Simulation summary

compound & symmetry & case & method & remark & volume [A^3/atom] \\
\hline
CoAg4Cu3 & P3m1 & -0.75% biaxial strain in the (10-10) plane & EAM (force field) & - & 15 \\
Fe$_4$Ni$_3$ & I4/mmm & -1.2% uniaxial strain along [001] & EAM (force field) & doubtful: it relaxed to a cell whose proportions differ from the given one's by over 8% & 11 \\